DFT results

When the reaction N-H* + GeF4 → N-GeF3* + HF (first ligand exchange) on β-Si3N4(0001) with 6.0 NH2 and 6.0 NH per nm² (1.50 nm² cell) is calculated with r²SCAN+rVV10 (remark: this method missed its lab check on barriers), the activation barrier (from the adsorbed state) is 1.03 eV, the transition-state energy (relative to the separated reactants) is -0.55 eV, the reverse barrier (from the adsorbed products) is 0.16 eV and the overall barrier (largest rise from any state to a later one, desorption included) is 1.21 eV.
We ran r2SCAN meta-GGA on F on C's site next to Sc on Si's site in 4H-SiC (P63mc) (in its lowest form at each charge) (remark: not checked against measurements) and found that its lowest principal value of the elastic dipole (positive if it expands the crystal) (charge +2, Fermi level at the valence band top) is 7.2 eV, its middle principal value of the elastic dipole (positive if it expands the crystal) (charge +2, Fermi level at the valence band top) is 19.5 eV and its highest principal value of the elastic dipole (positive if it expands the crystal) (charge +2, Fermi level at the valence band top) is 20.8 eV.